Calculated properties

MnP-type tungsten phosphide in Pnma, structure optimized with r2SCAN, axes chosen so that c > a > b; r2SCAN + spin-orbit coupling + Boltzmann transport with a constant mean free path (remark: the same calculation in r2SCAN missed its lab check; so anisotropic that a polycrystal's value can lie far from the mean); 295 K ordinary Hall coeff. (low field, B along a, − for electrons, + for holes) -3.27 ×10⁻¹⁰ m³/C; normal Hall coefficient at 295 K (low field along b, negative for n-type conduction) -6.70 ×10⁻¹⁰ m³/C; ordinary Hall coefficient R<sub>0</sub> in the low-field limit (T = 295 K, H ∥ c, negative for electrons) 2.91 ×10⁻¹⁰ m³/C; orientationally averaged weak-field ordinary Hall coefficient at 295 K -2.35 ×10⁻¹⁰ m³/C
Cd<sub>2</sub>PdSr in Cmcm, r2SCAN-optimized geometry with lattice parameters a < c < b; r2SCAN + Boltzmann transport with a constant relaxation time (remark: this method missed its lab check on Hall coefficients for a constant mean free path; the mean Hall coefficient's sign depends on the scattering that is assumed; so anisotropic that a polycrystal's value can lie far from the mean); 295 K ordinary Hall coeff. (low field, B along a, − for electrons, + for holes) -0.740 ×10⁻¹⁰ m³/C; normal Hall coefficient at 295 K (low field along b, negative for n-type conduction) 1.62 ×10⁻¹⁰ m³/C; ordinary Hall coefficient R<sub>0</sub> in the low-field limit (T = 295 K, H ∥ c, negative for electrons) 2.33 ×10⁻¹⁰ m³/C; orientationally averaged weak-field ordinary Hall coefficient at 295 K 1.07 ×10⁻¹⁰ m³/C
YAu2Si2 in I4/mmm, r2SCAN structure; r2SCAN + spin-orbit coupling + Boltzmann transport with a constant mean free path (remark: the same calculation in r2SCAN missed its lab check); 295 K ordinary Hall coeff. (low field, B along a, − for electrons, + for holes) 4.29 ×10⁻¹⁰ m³/C; ordinary Hall coefficient R<sub>0</sub> in the low-field limit (T = 295 K, H ∥ c, negative for electrons) 2.67 ×10⁻¹⁰ m³/C; orientationally averaged weak-field ordinary Hall coefficient at 295 K 3.75 ×10⁻¹⁰ m³/C
Rh<sub>2</sub>LaB<sub>2</sub>C in I4/mmm, DFT-r2SCAN optimised crystal structure; r2SCAN + spin-orbit coupling + Boltzmann transport with a constant mean free path (remark: the same calculation in r2SCAN missed its lab check); 295 K ordinary Hall coeff. (low field, B along a, − for electrons, + for holes) 1.98 ×10⁻¹⁰ m³/C; ordinary Hall coefficient R<sub>0</sub> in the low-field limit (T = 295 K, H ∥ c, negative for electrons) 2.52 ×10⁻¹⁰ m³/C; orientationally averaged weak-field ordinary Hall coefficient at 295 K 2.16 ×10⁻¹⁰ m³/C
Pb<sub>6</sub>Rh<sub>3</sub>Ba in Cmcm, DFT-r2SCAN optimised structure, c<sub>0</sub> < a<sub>0</sub> < b<sub>0</sub>; HSE06 + Boltzmann transport with a constant relaxation time (remark: the same calculation in r2SCAN missed its lab check on Hall coefficients for a constant mean free path; the mean Hall coefficient's sign depends on the scattering that is assumed; so anisotropic that a polycrystal's value can lie far from the mean); 295 K ordinary Hall coeff. (low field, B along a, − for electrons, + for holes) 3.42 ×10⁻¹⁰ m³/C; normal Hall coefficient at 295 K (low field along b, negative for n-type conduction) 4.43 ×10⁻¹⁰ m³/C; ordinary Hall coefficient R<sub>0</sub> in the low-field limit (T = 295 K, H ∥ c, negative for electrons) 5.22 ×10⁻¹⁰ m³/C; orientationally averaged weak-field ordinary Hall coefficient at 295 K 4.35 ×10⁻¹⁰ m³/C
B11 TiAu in P4/nmm, r2SCAN structure; LAK + Boltzmann transport with a constant mean free path (remark: the same calculation in r2SCAN missed its lab check; so anisotropic that a polycrystal's value can lie far from the mean); 295 K ordinary Hall coeff. (low field, B along a, − for electrons, + for holes) 0.965 ×10⁻¹⁰ m³/C; ordinary Hall coefficient R<sub>0</sub> in the low-field limit (T = 295 K, H ∥ c, negative for electrons) 1.23 ×10⁻¹⁰ m³/C; orientationally averaged weak-field ordinary Hall coefficient at 295 K 1.05 ×10⁻¹⁰ m³/C
nickel disilicide in Fm-3m, DFT-r2SCAN optimised crystal structure; r2SCAN + Boltzmann transport with a constant relaxation time (remark: this method missed its lab check on Hall coefficients for a constant mean free path; the mean Hall coefficient's sign depends on the scattering that is assumed); low-field ordinary Hall constant at 295 K (positive if hole-like) 3.51 ×10⁻¹⁰ m³/C
TaSiAs in P4/nmm, DFT-r2SCAN optimised crystal structure; PBEsol + Boltzmann transport with a constant relaxation time (remark: the same calculation in r2SCAN missed its lab check on Hall coefficients for a constant mean free path; the mean Hall coefficient's sign depends on the scattering that is assumed); 295 K ordinary Hall coeff. (low field, B along a, − for electrons, + for holes) -2.93 ×10⁻¹⁰ m³/C; ordinary Hall coefficient R<sub>0</sub> in the low-field limit (T = 295 K, H ∥ c, negative for electrons) -4.54 ×10⁻¹⁰ m³/C; orientationally averaged weak-field ordinary Hall coefficient at 295 K -3.47 ×10⁻¹⁰ m³/C
In<sub>5</sub>Y<sub>3</sub> in Cmcm, structure optimized with r2SCAN, axes chosen so that c > a > b; r2SCAN + Boltzmann transport with a constant mean free path (remark: this method missed its lab check; the mean Hall coefficient's sign depends on the scattering that is assumed; the bands' parts of the mean Hall coefficient nearly cancel, so unequal scattering could change even its sign); 295 K ordinary Hall coeff. (low field, B along a, − for electrons, + for holes) 1.48 ×10⁻¹⁰ m³/C; normal Hall coefficient at 295 K (low field along b, negative for n-type conduction) -1.11 ×10⁻¹⁰ m³/C; ordinary Hall coefficient R<sub>0</sub> in the low-field limit (T = 295 K, H ∥ c, negative for electrons) 0.490 ×10⁻¹⁰ m³/C; orientationally averaged weak-field ordinary Hall coefficient at 295 K 0.288 ×10⁻¹⁰ m³/C
Au<sub>2</sub>Nb<sub>3</sub> in I4/mmm, DFT-r2SCAN optimised crystal structure; PBEsol + Boltzmann transport with a constant mean free path (remark: the same calculation in r2SCAN missed its lab check); 295 K ordinary Hall coeff. (low field, B along a, − for electrons, + for holes) 1.32 ×10⁻¹⁰ m³/C; ordinary Hall coefficient R<sub>0</sub> in the low-field limit (T = 295 K, H ∥ c, negative for electrons) 1.41 ×10⁻¹⁰ m³/C; orientationally averaged weak-field ordinary Hall coefficient at 295 K 1.35 ×10⁻¹⁰ m³/C
Ta2Se8I in I422, r2SCAN structure; LAK + Boltzmann transport with a constant relaxation time (remark: the same calculation in r2SCAN missed its lab check on Hall coefficients for a constant mean free path; without dispersion, so weakly bound layers or chains may lie too far apart; the mean Hall coefficient's sign depends on the scattering that is assumed; may not be converged; so anisotropic that a polycrystal's value can lie far from the mean; numerically unsure, as it hardly conducts in one direction); 295 K ordinary Hall coeff. (low field, B along a, − for electrons, + for holes) 16.1 ×10⁻¹⁰ m³/C; ordinary Hall coefficient R<sub>0</sub> in the low-field limit (T = 295 K, H ∥ c, negative for electrons) -164 ×10⁻¹⁰ m³/C; orientationally averaged weak-field ordinary Hall coefficient at 295 K -44.1 ×10⁻¹⁰ m³/C
TlMgY in P-62m, DFT-r2SCAN optimised crystal structure; PBEsol + Boltzmann transport with a constant relaxation time (remark: the same calculation in r2SCAN missed its lab check on Hall coefficients for a constant mean free path; the mean Hall coefficient's sign depends on the scattering that is assumed; so anisotropic that a polycrystal's value can lie far from the mean); 295 K ordinary Hall coeff. (low field, B along a, − for electrons, + for holes) -32.0 ×10⁻¹⁰ m³/C; ordinary Hall coefficient R<sub>0</sub> in the low-field limit (T = 295 K, H ∥ c, negative for electrons) 217 ×10⁻¹⁰ m³/C; orientationally averaged weak-field ordinary Hall coefficient at 295 K 51.1 ×10⁻¹⁰ m³/C
AlLu<sub>2</sub>Si<sub>2</sub> in Immm, r2SCAN-optimized geometry with lattice parameters a < b < c; PBEsol + Boltzmann transport with a constant mean free path (remark: the same calculation in r2SCAN missed its lab check; so anisotropic that a polycrystal's value can lie far from the mean); 295 K ordinary Hall coeff. (low field, B along a, − for electrons, + for holes) 4.65 ×10⁻¹⁰ m³/C; normal Hall coefficient at 295 K (low field along b, negative for n-type conduction) 4.96 ×10⁻¹⁰ m³/C; ordinary Hall coefficient R<sub>0</sub> in the low-field limit (T = 295 K, H ∥ c, negative for electrons) 2.91 ×10⁻¹⁰ m³/C; orientationally averaged weak-field ordinary Hall coefficient at 295 K 4.17 ×10⁻¹⁰ m³/C
yttrium hexaboride in Pm-3m, DFT-r2SCAN optimised crystal structure; HSE06 + Boltzmann transport with a constant relaxation time (remark: the same calculation in r2SCAN missed its lab check on Hall coefficients for a constant mean free path); low-field ordinary Hall constant at 295 K (positive if hole-like) -3.68 ×10⁻¹⁰ m³/C
Mo<sub>3</sub>TlTe<sub>3</sub> in P6<sub>3</sub>/m, DFT-r2SCAN optimised crystal structure; HSE06 + Boltzmann transport with a constant relaxation time (remark: the same calculation in r2SCAN missed its lab check on Hall coefficients for a constant mean free path; without dispersion, so weakly bound layers or chains may lie too far apart; its Fermi surface is small, so slight doping could change this greatly; this method found a gap on its coarse mesh, which may be false; a component's sign depends on the scattering that is assumed; so anisotropic that a polycrystal's value can lie far from the mean; numerically unsure, as it hardly conducts in one direction); 295 K ordinary Hall coeff. (low field, B along a, − for electrons, + for holes) 20.7 ×10⁻¹⁰ m³/C; ordinary Hall coefficient R<sub>0</sub> in the low-field limit (T = 295 K, H ∥ c, negative for electrons) -1720 ×10⁻¹⁰ m³/C; orientationally averaged weak-field ordinary Hall coefficient at 295 K -561 ×10⁻¹⁰ m³/C
PdLa in Cmcm, r2SCAN-optimized geometry with lattice parameters a < c < b; PBEsol + Boltzmann transport with a constant mean free path (remark: the same calculation in r2SCAN missed its lab check); 295 K ordinary Hall coeff. (low field, B along a, − for electrons, + for holes) -1.46 ×10⁻¹⁰ m³/C; normal Hall coefficient at 295 K (low field along b, negative for n-type conduction) 0.477 ×10⁻¹⁰ m³/C; ordinary Hall coefficient R<sub>0</sub> in the low-field limit (T = 295 K, H ∥ c, negative for electrons) -0.016 ×10⁻¹⁰ m³/C; orientationally averaged weak-field ordinary Hall coefficient at 295 K -0.332 ×10⁻¹⁰ m³/C
FeB-type hafnium monosilicide, r2SCAN-optimized geometry with lattice parameters b < c < a; r2SCAN + spin-orbit coupling + Boltzmann transport with a constant mean free path (remark: the same calculation in r2SCAN missed its lab check); 295 K ordinary Hall coeff. (low field, B along a, − for electrons, + for holes) -22.9 ×10⁻¹⁰ m³/C; normal Hall coefficient at 295 K (low field along b, negative for n-type conduction) -27.1 ×10⁻¹⁰ m³/C; ordinary Hall coefficient R<sub>0</sub> in the low-field limit (T = 295 K, H ∥ c, negative for electrons) -2.36 ×10⁻¹⁰ m³/C; orientationally averaged weak-field ordinary Hall coefficient at 295 K -17.5 ×10⁻¹⁰ m³/C
Sr<sub>3</sub>Ge<sub>2</sub>N<sub>2</sub> in P2<sub>1</sub>/m, structure optimized with r2SCAN, axes chosen so that c > a > b; r2SCAN + spin-orbit coupling + Boltzmann transport with a constant mean free path (remark: the same calculation in r2SCAN missed its lab check; so anisotropic that a polycrystal's value can lie far from the mean; numerically unsure, as it hardly conducts in one direction); orientationally averaged weak-field ordinary Hall coefficient at 295 K 2.19 ×10⁻¹⁰ m³/C
γ-molybdenum monocarbide, DFT-r2SCAN optimised crystal structure; LAK + Boltzmann transport with a constant relaxation time (remark: the same calculation in r2SCAN missed its lab check on Hall coefficients for a constant mean free path); 295 K ordinary Hall coeff. (low field, B along a, − for electrons, + for holes) 6.26 ×10⁻¹⁰ m³/C; ordinary Hall coefficient R<sub>0</sub> in the low-field limit (T = 295 K, H ∥ c, negative for electrons) 8.92 ×10⁻¹⁰ m³/C; orientationally averaged weak-field ordinary Hall coefficient at 295 K 7.15 ×10⁻¹⁰ m³/C
YB<sub>2</sub>C<sub>2</sub> in P4/mbm, DFT-r2SCAN optimised crystal structure; r2SCAN + Boltzmann transport with a constant relaxation time (remark: this method missed its lab check on Hall coefficients for a constant mean free path); 295 K ordinary Hall coeff. (low field, B along a, − for electrons, + for holes) -2.38 ×10⁻¹⁰ m³/C; ordinary Hall coefficient R<sub>0</sub> in the low-field limit (T = 295 K, H ∥ c, negative for electrons) -2.87 ×10⁻¹⁰ m³/C; orientationally averaged weak-field ordinary Hall coefficient at 295 K -2.54 ×10⁻¹⁰ m³/C
TiNiSi-type LaPtSn in Pnma, r2SCAN structure, axes b < a < c; r2SCAN + Boltzmann transport with a constant mean free path (remark: this method missed its lab check; the mean Hall coefficient's sign depends on the scattering that is assumed; the bands' parts of the mean Hall coefficient nearly cancel, so unequal scattering could change even its sign; so anisotropic that a polycrystal's value can lie far from the mean); 295 K ordinary Hall coeff. (low field, B along a, − for electrons, + for holes) 4.39 ×10⁻¹⁰ m³/C; normal Hall coefficient at 295 K (low field along b, negative for n-type conduction) -8.93 ×10⁻¹⁰ m³/C; ordinary Hall coefficient R<sub>0</sub> in the low-field limit (T = 295 K, H ∥ c, negative for electrons) 4.00 ×10⁻¹⁰ m³/C; orientationally averaged weak-field ordinary Hall coefficient at 295 K -0.180 ×10⁻¹⁰ m³/C
copper disulfide in Pa-3, DFT-r2SCAN optimised crystal structure; HSE06 + Boltzmann transport with a constant mean free path (remark: the same calculation in r2SCAN missed its lab check); low-field ordinary Hall constant at 295 K (positive if hole-like) 1.95 ×10⁻¹⁰ m³/C
Al<sub>2</sub>SrGe<sub>2</sub> in P-3m1, DFT-r2SCAN optimised crystal structure; PBEsol + Boltzmann transport with a constant mean free path (remark: the same calculation in r2SCAN missed its lab check; it has a gap, or nearly one, in some functional, so may be no metal; the mean Hall coefficient's sign depends on the scattering that is assumed; so anisotropic that a polycrystal's value can lie far from the mean); 295 K ordinary Hall coeff. (low field, B along a, − for electrons, + for holes) -12.2 ×10⁻¹⁰ m³/C; ordinary Hall coefficient R<sub>0</sub> in the low-field limit (T = 295 K, H ∥ c, negative for electrons) -15.5 ×10⁻¹⁰ m³/C; orientationally averaged weak-field ordinary Hall coefficient at 295 K -13.3 ×10⁻¹⁰ m³/C
Be<sub>5</sub>Hf in P6/mmm, DFT-r2SCAN optimised crystal structure; PBEsol + Boltzmann transport with a constant mean free path (remark: the same calculation in r2SCAN missed its lab check); 295 K ordinary Hall coeff. (low field, B along a, − for electrons, + for holes) 5.66 ×10⁻¹⁰ m³/C; ordinary Hall coefficient R<sub>0</sub> in the low-field limit (T = 295 K, H ∥ c, negative for electrons) 6.83 ×10⁻¹⁰ m³/C; orientationally averaged weak-field ordinary Hall coefficient at 295 K 6.05 ×10⁻¹⁰ m³/C